Simulation summary

r²SCAN+rVV10 gives the LiBH3 (021) surface (P21/c) a surface energy of 0.3 J/m2.
DFT (r2SCAN) gives the (01-15) surface of Y2SeS (R3m) a surface energy of 0.9 J/m2.
DFT (r2SCAN) predicts that the Ru5MnTi6 (121) surface (Immm) (no spin) has a surface energy of 3.1 J/m2.
DFT (r2SCAN) gives the Al5Mn2 (11-20) surface (P63/mmc) a surface energy of 1.5 J/m2.
DFT (r2SCAN) predicts that a (22-1)-oriented surface of lithiowodginite (Ta3LiO8) has a surface energy of 1.0 J/m2.
DFT (r2SCAN) predicts that the Ta3Li2N5 (102) surface (C2/m) has a surface energy of 1.2 J/m2.
DFT (r2SCAN) gives the (10-10) surface of Al3BC (P63/mmc) a surface energy of 1.8 J/m2.
DFT (r2SCAN) gives the ZnLi2GeO4 (032) surface (Pc) (remark: may be polar) a surface energy of 1.0 J/m2.
DFT (r2SCAN) predicts that the Ta2SbO6F (121) surface (Imma) has a surface energy of 0.3 J/m2.
r²SCAN+rVV10 predicts that the rock-salt CaS (100) surface (Fm-3m) has a surface energy of 0.6 J/m2.
DFT (r2SCAN) predicts that the (211) surface of TiMnFe4 (F-43m) has a surface energy of 2.4 J/m2.
DFT (r2SCAN) predicts that the (101) surface of ZrIrSi (Pnma) has a surface energy of 2.2 J/m2.
DFT (r2SCAN) gives the CrAlCa2O5 (001) surface (Ima2) (remark: may be polar) a surface energy of 1.8 J/m2.
DFT (r2SCAN) predicts that the (100) surface of Ba4OF6 (P42/nmc) has a surface energy of 0.5 J/m2.
r²SCAN+rVV10 gives the PdAg2P2O7 (110) surface (C2/c) a surface energy of 0.6 J/m2.
DFT (r2SCAN) gives the W3V (211) surface (Fm-3m) a surface energy of 3.7 J/m2.